First-principles data

Q: What does PBEsol give for H<sub>i</sub> (q = 0) in Pb<sub>5</sub>Sn<sub>2</sub>S<sub>4</sub>Se<sub>3</sub> (space group #5) (28-atom cell)?
A: The maximum host-atom displacement Δr<sub>max</sub> is 0.316 Å.

Task: estimate the PBE+D3(BJ) result for a sheet of 2H-NbS2 (space group P63/mmc) (4 layers).
Answer: electronic DOS in a window of about ±0.2 eV centered on the Fermi energy 0.855 states/eV per atom